Computed values

Within PBE0, Hf_Ge-Y_Ge in quartz-type GeO₂ (remark: the host may rearrange around Hf_Ge–Y_Ge(+1); a lower state of Hf_Ge–Y_Ge(+1) may be missing; the host may rearrange around Hf_Ge–Y_Ge(+2)) is found to have a charge-state transition level (2+/+) referenced to the VBM of 0.99 eV.
Within r2SCAN with HSE06 band edges, Zn_In in stannite CuInS₄Zn₂ in I-42m (remark: further charges may be stable) is found to have a no. of unpaired electrons for defect charge 0 of 1 and a no. of unpaired electrons for defect charge -1 of 0.00.
Within r2SCAN, the (100) surface of Cu2MgO3 in Pmmn (ending in Cu2MgO3 over Cu2MgO3) is found to have an energy of the lowest unoccupied surface state below the CBM of 0.54 eV and an azimuthally averaged tensile surface stress of 1.9 N/m.
The (010) surface plane of sodium chromium oxide Na₂CrO₄ in Cmcm (terminated by a half-occupied layer of O over Na) was studied in r2SCAN, where its perpendicular relaxation of the outermost oxygen atoms away from the slab's central plane equals -0.12 Å.
Within r2SCAN with HSE06 band edges, Ga_Sn in gallium tin sulfide Ga₄SnS₇ in Pc (in the growth limit that most favours this defect) (remark: further charges may be stable) is found to have a ΔE_f(q = +1) with the Fermi energy at the VBM of -0.32 eV, a ΔE_f(q = 0) with the Fermi energy at the VBM of 1.17 eV and a ΔE_f(q = -1) with the Fermi energy at the VBM of 2.60 eV.
Within r2SCAN+rVV10 with HSE06 band edges, Hᵢ in Bi₂S₂Te in R3m (in the growth limit that most favours this defect) is found to have a defect formation energy at mid-gap of 0.73 eV.
The (101) surface of Sr4Ca3Mg in P4/mmm (ending in Ca over Sr and Mg) was studied in r2SCAN, where its work function φ equals 2.8 eV.
Within r2SCAN, an isolated Si solute atom in hafnium aluminum carbide Hf₃Al₃C₅ in P6₃/mmc (remark: it replaces Al; with a chemical potential of -0.42 eV for the replaced atom) is found to have a solution energy referenced to the solute's elemental chemical potential of 0.21 eV.
Within RPA+ on HSE06's orbitals, migration of the titanium interstitial in zincblende BN (q = +2) (remark: this method missed its lab check) is found to have a 3D migration barrier of 0.85 eV.
Within r2SCAN with HSE06 band edges, Hᵢ in CuGeSe₇Y₃ in P6₃ (in the growth limit that most favours this defect) is found to have a ΔE_f(q = +1) with the Fermi energy at the VBM of 0.90 eV, a ΔE_f(q = 0) with the Fermi energy at the VBM of 2.52 eV and a ΔE_f(q = -1) with the Fermi energy at the VBM of 3.09 eV.
orthorhombic Ba₂O₄Si in Pnma was studied in r2SCAN, where its formation enthalpy equals -3.3 eV atom⁻¹. As measured, it has a formation enthalpy of -2284.9 kJ/mol, or -3.383 eV/atom (298 K).
A random alloy of ZnSnSb0.75P1.25 in I-42d was studied in HSE06, where its computed E_g (with SOC) equals 0.79 eV, its computed bowing parameter b of the energy gap equals 1.72 eV and its band gap bowing with SOC equals 1.80 eV.
Pm_Ca in double perovskite CaO₆Sr₂W in P2₁/c was studied in r2SCAN with HSE06 band edges (remark: further charges may be stable; 4f levels left out), where its charge-state transition level (+/0) referenced to the VBM equals 4.03 eV and its charge-state transition level (+/0) under the CBM equals 0.59 eV.
Within r2SCAN+rVV10, the (001) Br₁₀O₄Pb₉ surface in P4/n (terminated by a half-occupied layer of Br over 5 Br, from the bulk band edges) is found to have an ionization energy of 6.8 eV.
Al_Si in Ag₂HgS₄Si in I-42m (in the growth limit that most favours this defect) was studied in r2SCAN with HSE06 band edges, where its defect formation energy at mid-gap equals 0.41 eV.
Within r2SCAN with HSE06 band edges, Se on As's site in IrSbAs in P21/c (remark: further charges may be stable) is found to have a ZPL energy for hole capture by the -1 charge state of 0.87 eV, a reorganisation energy λ for hole capture by a centre of charge -1 of 0.26 eV, an avg. phonon energy (h⁺ capture at q = -1) of 17 meV, a lower limit on the Huang–Rhys factor for hole capture by a center of charge -1 of 15.5, a crossing-point barrier for nonradiative multiphonon hole capture by the center in charge state -1 of 0.35 eV and an E_em (radiative h⁺ capture, initial charge -1) of 0.61 eV.